Calculated properties

the reaction SiH2Cl* → SiHCl* + H* on Ni(111) / optB88-vdW//rev-vdW-DF2 (remark: not checked against measurements) / ΔEr (each adsorbed species calculated separately): -0.18 eV
H-covered Si(110) surface, apart from the reacting sites, reaction Ge2H6(g) → GeH3* + GeH3* (dissociative adsorption) at two bonded surface atoms (bare Ge and bare Ge), 1.25 nm² cell / HSE06-D3(BJ)//r²SCAN+rVV10 with a ωB97M-V cluster correction (remark: not checked against measurements; other bonds change too; the product isn't quite the equation's) / reaction energy from separated reactants to product: -0.75 eV
bare (100) face of TiN, reaction [C2H3O2]* + MoCp2H2 → H* + [C2H3O2]MoH(C5H5)2* (MoCp2H2 = bis(cyclopentadienyl)dihydridomolybdenum) at a full inhibitor layer of acetic acid (bound by AcOH → C2H3O2* + ½ H2; 5.6 per nm²), less one molecule per cell,, 1.78 nm² cell / r²SCAN+rVV10 (remark: not checked against measurements; a spectator ligand has slipped on or left its metal) / reaction energy from the separated reactants to the adsorbed products: 1.46 eV
CH3C(C)C(C)CH3(ads) → CH3C(C)CCH3(ads) + C(ads) on Ru(0001) / rev-vdW-DF2 (remark: not checked against measurements) / ΔEr (each adsorbed species calculated separately): 0.37 eV
Cl-terminated Si(100)-(2×1), one Cl per dimer atom, etch step (*Si)2(*SiCl)Si• + Br2(g) → (*Si)2(*SiCl)SiBr + Br(g) (the dangling bond taking Br from Br2), 1.18 nm² cell / HSE06-D3(BJ)//r²SCAN+rVV10 (remark: not checked against measurements; without the halogen atom's spin-orbit coupling) / energy of the separated products relative to the separated reactants: -1.44 eV / E(adsorbed products) − E(separated reactants): -1.75 eV
reaction Co(Cp)* → Co* + (Cp)* on Co/Si-terminated CoSi(100) / rev-vdW-DF2 (remark: this method puts whole depositions too far uphill) / ΔEr (each adsorbed species calculated separately): 1.63 eV
the reaction RhCl(CO)2* → Rh(CO)2* + Cl* on Si-terminated MnP-type RhSi(011) (axes b < a < c) / r²SCAN+rVV10//rev-vdW-DF2 (remark: this method puts whole depositions too far uphill) / ΔEr (each adsorbed species calculated separately): -0.65 eV
reaction Al(N(CH3)2)(EtCp)* → Al(EtCp)* + N(CH3)2* on Al/Ir-terminated IrAl(110) / optB88-vdW//rev-vdW-DF2 (remark: this method puts whole depositions too far uphill) / ΔEr (each adsorbed species calculated separately): 0.15 eV
fluorinated monoclinic HfO2(001), with 7.6 bridging F per nm², etch step HCl(g) → Cl (on 1 Hf) + H (on 1 O) (HCl splitting its H-Cl bond, starting over Hf and O), 1.06 nm² cell / HSE06-D3(BJ)//r²SCAN+rVV10 (remark: not checked against measurements; the surface is metastable, as it has a lower form) / reaction energy relative to the separated reactants: -1.44 eV
ScCp2Cl* + AlH(CH3)2* → ScCp2* + AlH(CH3)2Cl* on the Al/Sc-terminated Al3Sc(111) surface / RPBE//rev-vdW-DF2 (remark: this method puts whole depositions too far uphill) / ΔEr (each adsorbed species calculated separately): 0.45 eV
the reaction SiO* → O* + Si* on Si-terminated Mo3Si(110) / rev-vdW-DF2 (remark: not checked against measurements) / ΔEr (each adsorbed species calculated separately): 0.15 eV
amorphous InGaZnO4 with an areal OH density of 6.9 groups/nm², reaction O-H* + O-WF5* → (O)2WF4* + HF (later ligand exchange; following O-H* + WF6 → O-WF5* + HF; the grafted W is bonded to one O and one OH of the surface), 1.16 nm² cell / rev-vdW-DF2//r²SCAN+rVV10 (remark: not checked against measurements; one patch of a glass that a learned potential made) / E_rxn to fully separated products: 0.24 eV / reaction energy, final state = products on the surface before desorption: 0.00 eV / desorption energy E_des (gaseous product): 0.25 eV
bare Cu(111), reaction [C6H5S]* + Ru(EtCp)2 → EtCp* + [C6H5S]Ru(EtCp) (Ru(EtCp)2 = bis(ethylcyclopentadienyl)ruthenium) at a full inhibitor layer of benzenethiol (bound by PhSH → C6H5S* + ½ H2; 5.4 per nm²), 1.48 nm² cell / optB88-vdW//r²SCAN+rVV10 (remark: not checked against measurements; a surface atom is drawn up, over an unknown barrier) / reaction energy to the fully separated products, referenced to the separated reactants: 3.37 eV
surface reaction cyclo[C(CH2CH3)CH2CH2CHCHCH](ads) → cyclo[C(CH2CH3)CH2CHCHCHCH](ads) + H(ads) on Mo(321) / r²SCAN+rVV10//rev-vdW-DF2 (remark: not checked against measurements) / ΔEr (each adsorbed species calculated separately): -0.63 eV
reaction RuCl(CO)* → RuCl* + CO* on Ru/Si-terminated CsCl-type RuSi(110) / r²SCAN+rVV10//rev-vdW-DF2 (remark: this method puts whole depositions too far uphill) / ΔEr (each adsorbed species calculated separately): 0.33 eV
the reaction N(CH3)2* + NH3* → HN(CH3)2* + NH2* on Hf/N-terminated HfN(100) / RPBE//rev-vdW-DF2 (remark: not checked against measurements; the program warned about an electronic state) / ΔEr (each adsorbed species calculated separately): 0.22 eV
the reaction SiH* → H* + Si* on Mo/Si-terminated tetragonal MoSi2(110) / r²SCAN+rVV10//rev-vdW-DF2 (remark: not checked against measurements) / ΔEr (each adsorbed species calculated separately): 0.05 eV
the reaction Mo(NH2)Br2* + H* → Mo(NH2)Br* + HBr* on Mo/N-terminated β-Mo2N(001) / r²SCAN+rVV10//rev-vdW-DF2 (remark: this method puts whole depositions too far uphill; the program warned about an electronic state) / ΔEr (each adsorbed species calculated separately): 1.86 eV
the reaction TaCp(CO)4* → Ta(cyclo[CCHCHCHCH])(CO)4* + H* on Si-terminated TaSi2(10-12) / r²SCAN+rVV10//rev-vdW-DF2 (remark: this method puts whole depositions too far uphill; the surface itself rearranges) / ΔEr (each adsorbed species calculated separately): -0.63 eV
ligand dissociation step Rh(hfac)(CO)2(a) → Rh(CO)2(a) + hfac(a) at the (211) face of Rh, hfac: hexafluoroacetylacetonate / rev-vdW-DF2 (remark: this method puts whole depositions too far uphill) / ΔEr (each adsorbed species calculated separately): -0.49 eV
pristine β-Si3N4(10-10), etch step SF4(g) → F (on 1 Si) + SF3 (on 2 N), with the surface's N-Si and N-Si parted (SF4 breaking its S-F bond), 1.32 nm² cell / RPBE//r²SCAN+rVV10 (remark: not checked against measurements) / product energy relative to the separated reactants: -3.23 eV
the reaction cyclo[C(CH2CH3)(SiCl)CHCHCHCH]* → cyclo[C(CH2CH3)(Si)CHCHCHCH]* + Cl* on Si-terminated NiSi2(111) / rev-vdW-DF2 (remark: not checked against measurements) / ΔEr (each adsorbed species calculated separately): -0.08 eV
dissociation of adsorbed CH3CH(CH3)NCHCHNH into adsorbed CH3CH(CH3)NCHCHN and H on the Ni/Si-terminated NiSi(111) surface / r²SCAN+rVV10//rev-vdW-DF2 (remark: not checked against measurements; the surface itself rearranges) / ΔEr (each adsorbed species calculated separately): 0.25 eV
the reaction TiCl4* + H* → TiCl3* + HCl* on Al-terminated Al3Ti(110) / RPBE//rev-vdW-DF2 (remark: this method puts whole depositions too far uphill) / ΔEr (each adsorbed species calculated separately): 1.32 eV